DFT results

perovskite-type SmRh3B | r²SCAN (remark: 4f moments left out) | logarithmic volume derivative of the magnetic moment: 5.46 | bulk modulus −V(∂P/∂V): 190 GPa